Calculated properties

- wurtzite gallium(III) nitride (space group P63mc), Cr replacing Ga (Cr_Ga), charge -1, spin 2, about C3v symmetry, nucleus: Ga with 4 N at 1.91 to 1.96 Å, 3.19 Å from the atom with the most spin, mean of 3 alike: HSE06 hybrid DFT (remark: the isotropic part lacks core polarization) isotropic hyperfine parameter a(⁶⁹Ga) 7.09 MHz, ⁶⁹Ga anisotropic hyperfine parameter b (A∥ = a + 2b) 0.62 MHz